DFT results

With CCSD(T)//ωB97X-D3(BJ), we obtain for the gas-phase dissociative ionization e⁻ + AlH(OEt) → AlH⁺ + OEt + 2 e⁻ (remark: not checked against measurements; a structure keeps a stray imaginary mode) a thermodynamic threshold energy at 0 K of 11.73 eV.
With CCSD(T)//ωB97X-D3(BJ), we obtain for I atom elimination from CH2ClI upon gas-phase electron capture to leave the CH2Cl⁻ anion (remark: not checked against measurements) a thermodynamic threshold energy at 0 K of 1.40 eV.
Calculations on the Cl⁻ + YCl(NCO)⁺ ion-pair channel of gas-phase YCl2(NCO) under electron impact with ωB97M-V//ωB97X-D3(BJ) (remark: not checked against measurements) yield a thermodynamic threshold energy at 0 K of 8.19 eV.
Calculations on the gas-phase dissociative ionization e⁻ + BMe3(NCMe) → BMe3 + MeCN⁺ + 2 e⁻ (NCMe: acetonitrile) with CCSD(T)//ωB97X-D3(BJ) (remark: not checked against measurements) yield a thermodynamic threshold energy at 0 K of 12.29 eV.